| Formula | Space group | Case | Method | Remark | Result | measured |
|---|---|---|---|---|---|---|
| Y3Sn7 | Cmmm | neutral vacant tin site (site 2 of 4), simulation box of 30 atoms | r²SCAN | - | density of states within about 0.4 eV of the Fermi energy 0.425 states/eV per atom | - |
| Nb3N2 | R-3c | neutral H interstitial, 40-atom cell, Nb-rich | r2SCAN+rVV10 | doubtful: it includes the strain energy of another functional's geometry | defect formation enthalpy ΔHf 0.10 eV | - |
| Sr2SeH2 | C2/m | - | HSE | doubtful | directionally averaged hole effective mass (harmonic mean) 0.871 m_0 | - |
| Co4Ni | Immm | - | PBEsol+SOC | - | density of states within about 0.2 eV of the Fermi energy 1.111 states/eV per atom; largest local magnetic moment (spin contribution) 1.634 μ_B; max. abs. orbital moment on a single atom 0.076 μ_B | - |
| HfAuAl | P63/mmc | - | SCAN+rVV10 | doubtful: it includes the strain energy of another functional's geometry | E_f -0.77 eV/atom | - |
| Sc4InGaN2 | P-6m2 | (11-20) face, 8.0 Å slab | r²SCAN | - | density of states within about 0.2 eV of the Fermi energy 0.592 states/eV per atom | - |
| CsS | P-62m | - | r²SCAN | - | calculated density 3.401 g cm⁻³; average nearest-neighbour interatomic distance 2.801 angstrom; a 9.361 angstrom; unit cell dimension c 6.369 angstrom; mean separation ⟨d⟩ between cesium and its 6 closest neighbors 3.553 angstrom | CsS (Immm): density 3.83 g/cm³ |
| PbSbO2I | Cmcm | (100) surface, 5.7 Å film | HSE | - | surface energy 0.31 J/m² | - |
| Mg5Au6Ga | C2/m | neutral vacant magnesium site (next to 8 Au and 6 Mg), simulation box of 24 atoms | r²SCAN | doubtful | density of states within about 0.4 eV of the Fermi energy 0.299 states/eV per atom | - |
| RuRhNiAl3 | P4mm | substitutional germanium impurity at the aluminum site (next to 6 Al, 4 Ni and 4 Ru), substituted fraction x = 1/12 | r²SCAN | - | substitution energy E_sub 1.04 eV | - |
| BaCoF6 | R-3m | (11-20) surface, 7.3 Å film | HSE | - | electron affinity χ 7.27 eV | - |
| Zr2RhNi6 | C2/m | (001) face, 6.0 Å slab | DFT-LDA | - | density of states within about 0.2 eV of the Fermi energy 1.661 states/eV per atom | - |